First-principles data

## LiAg2VS3Se (Cm)
HSE results
remark: doubtful: it includes the strain energy of another functional's geometry
mixing energy relative to Ag₃VS₃Se and Li₃VS₃Se in the R3m structure: -12.52 meV per atom

## Li5AgV2S6Se2 (Cm)
HSE results
remark: doubtful: it includes the strain energy of another functional's geometry
mixing energy relative to Ag₃VS₃Se and Li₃VS₃Se in the R3m structure: -6.398 meV per atom